First-principles data

Task: estimate the r²SCAN result for IrNiSi2 (Pmn2_1).
Answer: unit cell dimension a 3.449 Å, b-axis lattice constant 5.230 Å, lattice parameter c 5.889 Å, ρ_calc 9.601 g/cm^3, mean distance to the closest neighbouring atom 2.351 Å and shortest bond length from Ir to its first coordination sphere 2.345 Å